Calculated properties

ZnMnTi2O6 (space group R3) by r2SCAN+U -> net magnetization 0.00 Bohr magnetons per atom
BaLa2NbN4F (space group I4/mcm) by DFT (r2SCAN) -> net magnetization 0.00 Bohr magnetons per atom
TlTaWO6 (space group Ima2) by DFT (r2SCAN) -> net magnetization 0.00 Bohr magnetons per atom
ZnGa2GeP4 (space group I-42m) by r2SCAN+rVV10 -> net magnetization 0.00 Bohr magnetons per atom